Simulation summary

DFT (r2SCAN) predicts that KNa2BiBr6 (space group R3, #146) has an average electron effective mass of 1.41 m0.
DFT (PBEsol) gives Cs4AuCuAs2 (space group C2/m, #12) an average electron effective mass of 0.39 m0.
DFT (PBEsol) gives Al3PAs2 (space group I-4m2, #119) (remark: doubtful) an average electron effective mass of 0.31 m0.
HSE06+D3(BJ) predicts that TiZrPtS6 (space group P3m1, #156) has an average electron effective mass of 0.65 m0.